Simulation summary

HfTaS₃Se (No. 156), yttrium at the hafnium position (Y(Hf)), 1 in 4 / PET-OMAD-S (machine-learned potential) (remark: doubtful: it includes the strain energy of another functional's geometry) / substitution energy 0.34 eV